DFT results

Compound; Space group; Case; Theory; Remark; Result
astatine; Cmce; 2D form, 1-layer-thick film; MGGAC; -; CBM depth below vacuum 4.64 eV
MoSTe; P3m1; neutral H in an interstitial position, periodic cell with 36 atoms; LDA; doubtful; "total magnetization of the cell 0.000 μ_B; highest spin moment of any atom 0.000 μ_B"
NiAs-type AuSn; -; Zn-for-Au substitution, substituted fraction x = 1/16; SG4; -; DOS within ~0.4 eV of EF 0.341 states/eV per atom
A15 Nb₃Au; -; In-for-Au substitution, substituted fraction x = 1/8; r2SCAN+SOC; -; DOS within ~0.4 eV of EF 1.110 states/eV per atom
LaNi2GeSb; P4/nmm; -; PBEsol; without LO-TO splitting; highest phonon wavenumber at q = 0 (without LO–TO splitting) 255 cm-1
Zr₃TiN₄; P1̄; neutral Zr vacancy (site 2 of 2), vs. pure elements, 32 atoms/cell; LDA; doubtful: it includes the strain energy of another functional's geometry; formation enthalpy 3.77 eV
SrMg₂Ag₄; I4/mmm; -; PBEsol; doubtful; DOS within ~0.2 eV of EF 0.336 states/eV per atom
Nb₂W₂S₇Se; P3m1; Sb-for-S substitution (site 7 of 7), 14.3% Sb-doped; rev-vdW-DF2; -; DOS within ~0.4 eV of EF 0.325 states/eV per atom
ZrAuAl2; -; (001) film, about 13 Å thick (on the ordered crystal's own axes), with In for the outermost Al; r2SCAN; -; work function 4.20 eV
Cr₂AlB₂ MAB phase(100) surface; -; film thickness 8.7 Å; PBEsol; -; magnetic moment 0.26 μ_B/atom
AlB2-type zirconium diboride; -; Ga-for-Zr substitution, substituted fraction x = 1/8; r2SCAN+SOC; -; DOS within ~0.4 eV of EF 0.099 states/eV per atom
Cs₂WOBr₅; I4mm; -; AM05; doubtful: the average over energy may be far from the value at the Fermi level itself, and can even change the other way; DOS within ~0.4 eV of EF 0.283 states/eV per atom